Computed values

ZrPdAu (#107), (110) face by RPBE → RPBE energy barrier for dissociative chemisorption of H2(g) 0.44 eV, RPBE transition-state energy for H2 dissociation 0.44 eV, DFT-RPBE energy of side-by-side H2 dissociation products -0.15 eV
Fe5AlSi4 (#65), (010) face by RPBE (remark: on (010), nearest to Fe) → RPBE energy barrier for dissociative chemisorption of H2(g) 0.12 eV, RPBE energy barrier for H2 dissociation from the molecularly adsorbed state 0.22 eV, RPBE transition-state energy for H2 dissociation -0.10 eV, DFT-RPBE energy of side-by-side H2 dissociation products -0.12 eV
TbZrSb (#139), (001) face by RPBE → RPBE energy barrier for dissociative chemisorption of H2(g) 0.65 eV, DFT-RPBE energy of side-by-side H2 dissociation products -0.03 eV, RPBE transition-state energy for H2 dissociation 0.65 eV
TaPt5Si (#123), (001) face by RPBE (remark: on (001), nearest to Pt) → RPBE energy barrier for dissociative chemisorption of H2(g) 0.82 eV, RPBE transition-state energy for H2 dissociation 0.82 eV, DFT-RPBE energy of side-by-side H2 dissociation products 0.27 eV